Simulation summary

Si0.5Ge0.5(100)-2×1 capped with one H per dimer atom, etch step Cl2(g) → Cl (on a further Si) + Cl (on a further Si), with the surface's Ge-Si and Ge-Si parted (the first reaction of Cl2 near the Ge-Ge back bond of (*Ge)2(*SiH)GeH), surface area of 1.22 nm² per cell / r²SCAN+rVV10 (remark: one random arrangement of the alloy; the path was followed in a higher electronic state) / ΔZPE of reaction (separated reactants → product) 0.03 eV
otherwise adsorbate-free Si(001)-(2×1), reaction AsH* → As* + H* (decomposition of an adsorbed fragment; the group's H moves to a surface Si atom that is three or more bonds from its site) bridging neighbouring atoms of two dimers in one row (Si and Si), A = 2.36 nm² per surface cell / r²SCAN+rVV10 (remark: the path was followed in a higher electronic state; the reference surface relaxed to a lower form) / difference in zero-point energy between products and reactants (products minus reactants) 0.02 eV
Si4O5N2 in the amorphous state, reaction Si-O + H2O → Si-OH + H-O of one molecule with one Si-O bond, one representative site, d(Si–O) = 1.61 Å, ∠Si–O–Si = 149°, attacked Si bound to 3 O + 1 N, leaving O to 2 Si / r²SCAN+rVV10 (remark: a learned potential made the glass; other bonds change too) / ΔZPE of reaction (vs. free molecule + bare glass) 0.15 eV
Ir(111) with 1.0×10¹⁴ Cl/cm² on its terrace, etch step *Ir + *Cl → IrCl(g) (the Ir is an adatom, and takes Cl from the terrace), surface area of 1.02 nm² per cell / r²SCAN+rVV10 (remark: the open-shell product is less sure) / ZPE correction to the reaction energy with products fully separated -0.02 eV